Simulation summary

r2SCAN predicts that N trapped at a vacancy of Ni in Ni$_2$Al$_3$ [P$\bar{3}$m1] (N next to 4 Al) (remark: not checked against measurements; the lowest interstitial has a host atom off its site, which may take a high barrier to reach; in the undisturbed crystal it would dissolve less, bind to vacancies more strongly and perhaps move faster) has an interstitial N–vacancy binding energy without zero-point correction (positive = attractive) of 1.25 eV and a vacancy trapping energy of interstitial nitrogen with zero-point correction (positive when trapping is favorable) of 1.25 eV.
r2SCAN predicts that N trapped at a vacancy of W in WSi$_2$ [I4/mmm] (N next to 4 Si) (remark: not checked against measurements) has an interstitial N–vacancy binding energy without zero-point correction (positive = attractive) of 2.67 eV and a vacancy trapping energy of interstitial nitrogen with zero-point correction (positive when trapping is favorable) of 2.69 eV.